PET-OMAD-S (machine-learned potential) gives K₂Na₂SeTe (P4mm) (remark: without LO-TO splitting) an ω_max(Γ) of 195 cm^-1.
DFT-r2SCAN predicts that Ag₂HgS₃SeSn (Cm) (+2% uniaxial deformation along [010], cell otherwise fixed) (remark: without LO-TO splitting) has an ω_max(Γ) of 321 cm^-1.
N12 predicts that Se₂SnTe₂Zn₂ (P2) (at 6 GPa) (remark: without LO-TO splitting) has an ω_max(Γ) of 240 cm^-1.
DFT-r2SCAN predicts that CsInRuH6 (P312) (remark: without LO-TO splitting) has an ω_max(Γ) of 1939 cm^-1.